Q: What does r²SCAN+rVV10 give for the reaction O-H* + V(NMe2)4 → O-V(NMe2)3* + HNMe2 (first ligand exchange) on hydroxylated monoclinic HfO2(-111), with 2.3 terminal OH and 2.3 bridging OH per nm² (1.31 nm² cell)?
A: The Bader partial charge of the reacting oxygen atom at the transition state is -1.32 e, the Bader partial charge of the reacting hydrogen atom at the transition state is 0.55 e, the Bader partial charge of the reacting vanadium atom at the transition state is 1.88 e and the Bader partial charge of the reacting nitrogen atom at the transition state is -1.19 e.

Q: What does RPBE on rescaled r²SCAN geometries give for a free-standing 2.94 nm thick (11-20) film of TaN (P-6m2) (20 atomic layers, 300 K, current along [0001]) (remark: not checked against measurements)?
A: The ballistic Landauer conductance per width is 6.15 G₀/nm, the ballistic Landauer conductance per cross-sectional area G/A is 0.161 ×10¹⁵ S/m², the ballistic conductance per unit area normalised by its bulk value is 5.74, the bulk-normalized conductivity (CRTA, same τ as bulk) is 5.60 and the G↑/(G↑ + G↓) in the ballistic limit (↑ = majority spin) is 56 %.

Q: What does r²SCAN ΔSCF on r²SCAN+rVV10 geometries give for a C atom (bonded to 2 F and 2 C; C-F 1.31 to 1.42 Å, C-C 1.57 Å) of intact adsorbed octafluorocyclobutane on bare β-Si3N4(0001) (coverage 0.67 per nm²) (remark: not checked against measurements; the surface is metastable, as it has a lower form; at best metastable, as a reacted form is lower; less sure, as electrons probably drifted into a level that the hole pulls down)?
A: The core-level C 1s binding-energy shift (relative to C bonded to 2 F and 2 C in gaseous C4F8) is -0.53 eV and the final-state (screening) part of the C 1s shift (relative to C bonded to 2 F and 2 C in gaseous C4F8) is -1.80 eV.

Task: estimate the HSE06 result for an Al–N defect pair (Al_Ge–N_O) in α-quartz GeO2 (charge 0, spin 1, about C1 symmetry, nucleus: O with 1 Al at 1.71 Å and 1 Ge at 1.72 Å, 2.76 Å from the atom with the most spin).
Answer: ¹⁷O principal hyperfine coupling constant (smallest in magnitude) -1.59 MHz, oxygen-17 hyperfine interaction tensor eigenvalue with the middle absolute value -2.06 MHz, ¹⁷O A-tensor eigenvalue of largest magnitude -14.3 MHz and core contribution to the ¹⁷O Fermi contact term 3.44 MHz

Q: What does r²SCAN on HSE06 geometries give for a B–F defect pair (B_Si–F_O) in zircon-type HfO4Si (charge +1, spin 1/2, about Cs symmetry, nucleus: Si with 4 O at 1.62 to 1.63 Å, 3.2 Å from the atom with the most spin) (remark: the isotropic part lacks core polarization)?
A: The ²⁹Si isotropic hyperfine coupling constant is 2.61 MHz and the silicon-29 dipolar hyperfine coupling constant (A∥ − A_iso)/2 is -0.28 MHz.

Q: What does r²SCAN+rVV10 give for the band of the symmetric Ru-C stretch of CH bonded to two C and Ru (one mode per cell) at the reacting site after the step O-H* + RuCp2 → O-Ru(C5H5)* + CpH on hydroxylated (0001) surface of α-Al2O3 at a bridging OH coverage of 15.3 nm⁻² (1.4 nm² per periodic cell) (remark: the product may have lower forms; less sure, as it couples to atoms that were held)?
A: The relative contribution of the named vibration to the band is 55 %.

Q: What does HSE06 (partly with r²SCAN force constants) + T-matrix and Boltzmann transport give for Si on the O site (Si_O) in beta-Ga2O3 (C2/m) (3-coordinated O site next to two Ga_tet, uncharged, Si off-site in the optimized geometry, [defect] = 1x10^20 cm^-3) (remark: the same calculation in r2SCAN missed its lab check; the longest shear waves are probably too slow)?
A: The mean phonon relaxation rate due to defect scattering at 1 THz is 0.51 ns⁻¹.

Q: What does r2SCAN give for an O atom (bonded to 1 In, 1 Ga and 1 Zn; 3.60 Å from the defect) at interstitial H (charge -1; as H on metal; nearest metals Zn at 1.6 Å, Ga at 1.7 Å, Zn at 3.0 Å, Ga at 3.2 Å and In at 3.3 Å) in amorphous InGaZnO4 (cooled at 3 K/ps) (remark: such values missed their lab check; a learned potential made the glass; usually not the lowest form at this charge)?
A: The ¹⁷O quadrupole coupling C_Q (eQV_zz/h) is 5.19 MHz and the asymmetry parameter η of the electric field gradient tensor is 0.41.

Task: estimate the harmonic transition-state theory on rev-vdW-DF2 result for Ir(acac)(ads) + H(ads) → Ir(ads) + Hacac(ads) on Ir(100) (Hacac: acetylacetone (enol), acac: acetylacetonate) (remark: this method missed its lab check on barriers; the saddle is only one stage's, and another may be higher; DFT didn't follow the whole path).
Answer: log10 k_fwd (s⁻¹ per site, unit coverages) at 200 °C -3.4, log10 k_fwd (s⁻¹ per site, unit coverages) at 300 °C -0.4, log10 k_fwd (s⁻¹ per site, unit coverages) at 400 °C 1.7 and common logarithm of the rate constant of the back reaction in s⁻¹ per site, at 300 °C and unit coverages 3.0

Q: What does PBEsol on HSE06 geometries give for C on N's site next to Mg on Al's site in wurtzite AlN (P63mc) (charge 0, spin 1, about Cs symmetry, nucleus: N with 3 Al at 1.84 to 1.87 Å and 1 Mg at 1.99 Å, 3.33 Å from the atom with the most spin, mean of 2 alike) (remark: the ground state is unsure)?
A: The isotropic ¹⁴N hfcc is 1.34 MHz, the ¹⁴N anisotropic hyperfine constant b (A∥ = a + 2b) is 1.50 MHz, the ¹⁴N nuclear quadrupole coupling constant is -0.32 MHz and the integrated spin magnetization in the atom's Voronoi volume is 0.059 electrons.

Q: What does PBEsol give for the band of the Si-O stretch of OH bonded to Hf and Si (one mode per cell) at the reacting site after the step Hf-O-H* + ZnEt2 → Hf-O-ZnEt* + C2H6 (earlier: HfCl4 binds at O-H and loses Cl as HCl, then H2O replaces the grafted group's Cl with OH, releasing HCl (three times)) on hydroxylated α-cristobalite SiO2(101) (single silanols, 4.9 OH/nm²) (1.6 nm² per periodic cell) (remark: such values missed their lab check in r2SCAN+rVV10; another conformer than in r2SCAN+rVV10; the product may have lower forms)?
A: The wave number (harmonic) is 824 cm-1.

Task: estimate the PBE0-D3(BJ)//ωB97X-D3(BJ) result for the reactant complex of the gas-phase protolysis CuI + CH3CH(CH3)OH → Cu(CH3CH(CH3)O) + HI (singlet) (remark: not checked against measurements).
Answer: 298 K enthalpy referenced to the isolated reactants -117.1 kJ mol⁻¹

Task: estimate the harmonic transition-state theory on rev-vdW-DF2 result for N2O* → N2* + O* on Rh(111) precovered with 9.9 O/nm² (slab cell with a surface area of 1.01 nm²) (remark: this method missed its lab check on clean surfaces' barriers; the layer rearranges into a higher form than its reference, and a lower one may exist; the barrier may be far too high, as the path may not begin at the reactant's lowest pose; the search may have missed a lower arrangement of the layer).
Answer: common logarithm of the rate constant of the back reaction in s⁻¹ per site, at 300 °C and unit coverages -9.6

Task: estimate the r2SCAN result for hydrogen interstitial (H_i) in a-In-Ga-Zn-O with In:Ga:Zn = 2:1:1 (number of atoms: 171, sample index: 7, Fermi level: CBM, reference: ½H2) (remark: a learned potential made the glass; the activation energy is too high, to judge by measurements).
Answer: ΔEf(min) + ΔEm(long-range) for charge state +1 -0.21 eV

Task: estimate the r²SCAN ΔSCF on HSE06 geometries result for an O atom (bonded to 1 H at 0.97 Å, 1 Ga at 1.91 Å and 1 Zn at 1.92 Å; bonded to the added H; 1.5 Å into the amorphous InGa3Zn2O8 from the interface) at Al on Ga's site with added H (charge +1; 1.4 Å into the amorphous InGa3Zn2O8 from the interface) in a stack of a-HfO2 on a-InGa3Zn2O8 (remark: atoms' shifts narrowly missed their lab check; one small model of the interface).
Answer: ΔBE(O 1s) vs. the interior mean of defect-free amorphous InGa3Zn2O8 1.17 eV

Q: What does r²SCAN+rVV10 give for a Si dangling bond (backed by three Si, a model of the Pb1 centre) near the interface of SiO2 on a Si(001) substrate (0.6 Å into the Si from interface 2, total charge 0, reaction: Si-H + H2S → Si-SH + H2) (remark: one path at one site in one model; the reactants have a lower arrangement; not checked against measurements)?
A: The activation energy of the forward reaction is 1.39 eV and the reaction energy is -0.47 eV.

Q: What does HSE06 on r²SCAN geometries give for BAs (F-43m) at 6.25% Ge occupancy of the B site (2.3×10²¹ Ge atoms per cm³) (periodic charge-neutral doping, pristine r2SCAN lattice constants, SOC not included) (remark: this method missed its lab check)?
A: The optical effective mass of the undoped host in the rigid-band approximation at the same electron concentration is 0.392 m_e and the unscreened plasma frequency ħω_p (rigid-band model of the undoped host, same electron density) is 2.83 eV.

Task: estimate the B2GP-PLYP-D3(BJ)//ωB97X-D3(BJ) result for the gas-phase dissociative ionization e⁻ + SbCl2(OiPr) → SbCl(OiPr) + Cl⁺ + 2 e⁻ (remark: not checked against measurements).
Answer: thermochemical threshold at 0 K 16.42 eV

Q: What does RPBE give for Pd diffusion along the (10-11)[1-210] symmetric tilt grain boundary in hcp Ru (remark: the same calculation in r2SCAN missed its lab check)?
A: The ΔE_seg (reference: most stable solute site in bulk Ru, negative = segregation favored) is -0.14 eV.

Q: What does r2SCAN give for a dangling bond of Si3≡Si• type near the Si(001)/HfO2 interface (0.6 Å into the Si from interface 1, the upper (001) face of Si against HfO2, total charge 0, reaction: Si-H + H′2 → Si-H′ + HH′) (remark: one path at one site in one model; an end point may not be fully relaxed; the same calculation in HSE06 missed its lab check)?
A: The reaction energy is 0.10 eV.

Q: What does RPBE//r²SCAN+rVV10 give for the removal of one surface atom as H2O(g) on rearranged form of bare monoclinic ZrO2(001), after adsorbing 11.2 HBr per nm² (1.07 nm² cell) (remark: not checked against measurements; a rebuilt layer, which a real surface needn't reach; an upper bound)?
A: The energy of removal at the most favourable site found, using surface ligands where any are needed is 0.60 eV.

Q: What does optB88-vdW//rev-vdW-DF2 give for the reaction Ti(CH3)Cl3* → Ti(CH2)Cl3* + H* on Al-terminated γ-TiAl(110) precovered with 3.7 CH3CH(CH2)CH3 per nm² (slab cell with a surface area of 1.37 nm²) (remark: the same calculation in rev-vdW-DF2 missed its lab check on clean surfaces' barriers; the barrier may be too high, as the path starts above the reactants' lowest state; the surface itself rearranges; the layer rearranges into a higher form than its reference, and a lower one may exist; may include a further rebuilding of the surface; any barrier to entering the layer is left out)?
A: The ETS relative to the gas-phase reactant is -0.04 eV.

Q: What does ωB97M-V/SMD//B3LYP-D4 with 12 explicit outer waters give for the neutral complex [Mo(C6H5O7)(H2O)3] in water (octahedral, quartet, ligand bound by 1 alcohol O and 2 carboxyl O, protonated at carboxyl O; ligand, in any protonation state: citrate)?
A: The total IAO charge of the explicit outer hydration shell is 0.12 e.

Q: What does DD-RSH-CAM give for Mn on the Al site (Mn_Al) in Al7GaN8 (Cm) (ordered alloy, Wyckoff position 4b, coordinated by 4 N at an average distance of 1.89 Å) (remark: this method missed its lab check)?
A: The maximum stable charge state is 2 e and the lowest thermodynamically stable charge state is -1 e.

Task: estimate the r2SCAN result for Mo at the coincidence interface of Ir(111) with bcc Ta(110) (most stable site, one solute atom per 0.77 nm², matched at 6:5 surface cells, rotated by 19.5°, Ta strained by 0.8% and -1.3%) (remark: an idealized interface, with no sites tried inside the Ta).
Answer: distance from the Mo solute to the nearest Ir atom 2.67 Å, Bader charge of the molybdenum solute 1.21 e and Voronoi atomic volume of segregated Mo 14.1 Å^3

Task: estimate the rev-vdW-DF2 result for the transition state for S diffusion into Al/Ru-terminated RuAl(110) (S coverage 1.3 atoms/nm², between the most stable subsurface sites at depths of up to 2.15 Å and 2.15–4.3 Å) (remark: the saddle leads to a state with a displaced host atom).
Answer: maximum displacement of the host atoms 1.22 Å and host strain energy E_strain 3.99 eV

Q: What does PBE0-D3(BJ) give for the gas-phase reaction Ir(iPr-amd)3 + H2O → Ir(OH)(iPr-amd)2 + HiPr-amd (iPr-amd: N,N'-diisopropylacetamidinato) (remark: not checked against measurements)?
A: The ΔS(298 K, 1 bar) for the reaction is 100 J/(mol K).

Q: What does r2SCAN give for an O atom (neighbours In at 2.08 Å (which has 5 O), In at 2.18 Å (5 O), In at 2.19 Å (5 O), In at 2.27 Å (5 O); 2.58 Å from the defect) at an O vacancy holding one H (charge +1; as H on metal; the missing O was bonded to 4 In; nearest metals In at 1.9 Å, In at 2.2 Å, In at 2.2 Å, In at 2.7 Å and In at 3.4 Å) in amorphous In2O3 (remark: not checked against measurements; a learned potential made the glass; without the cell's charged background, about 0.2 eV higher per unit of positive charge; with the core hole its sign may differ)?
A: The O 1s binding energy shift without final-state effects, relative to the O average in the defect-free film is 0.82 eV and the O 1s binding energy shift without final-state effects, relative to the same atom in the absence of the defect is 0.34 eV.

Task: estimate the r²SCAN+rVV10//rev-vdW-DF2 result for the reaction Sc(acac)3* → Sc(acac)2* + acac* on Al/Sc-terminated Al3Sc(111) precovered with 10.3 Sc per nm² (2.03 nm² cell, acac: acetylacetonate) (remark: the same calculation in rev-vdW-DF2 missed its lab check on clean surfaces' barriers; the saddle has no imaginary mode on a rigid slab; it binds differently on the clean surface).
Answer: transition-state destabilization relative to the clean surface, both energies referenced to the gas (positive = less stable) -9.30 eV

Q: What does HSE06 on r²SCAN geometries give for a Zn atom (bonded to 4 O; 3.74 Å from the defect) at interstitial H (charge +1; as a hydroxyl; nearest metals Zn at 2.3 Å, Zn at 2.5 Å, Zn at 2.5 Å, Zn at 2.5 Å and In at 2.6 Å) in amorphous ternary oxide containing indium and zinc in a mole ratio of 1 to 3 (remark: such values missed their lab check; a learned potential made the glass)?
A: The ⁶⁷Zn NQCC (C_Q) is 13.7 MHz.

Q: What does ωB97M-V/C-PCM//B3LYP-D4 give for the aqueous cleavage of the In-As bond of InCl2(H2O)-AsH2 (a cluster model of InAs) by H3PO4 (3 further explicit waters, etchant at 1 mol/L, a path on which the metal first binds the new group) (remark: this method missed its lab check; includes the metal's uptake of water; the metal may hold too few waters)?
A: The Gibbs energy change at 25 °C from the separated reactants to the first intermediate (bond uncleaved, metal bearing a new group other than water) is -13.6 kJ mol⁻¹ and the relative Gibbs energy of TS2 (2 H transfers, 25 °C, separated reactants = 0) is 51.6 kJ mol⁻¹.

Task: estimate the rev-vdW-DF2 result for a bilayer of GaSe-type GaInTe2 (Te-Ga-In-Te from the bottom) in AbbA CbbC stacking (anion positions in capital letters, lowest atomic plane first) (remark: not checked against measurements).
Answer: potential step ΔV (upper minus lower vacuum) -189.8 mV, interlayer shear mode (SM) frequency for rigid layers 13.8 cm-1 and layer-breathing mode (LBM) frequency for rigid layers 19.8 cm-1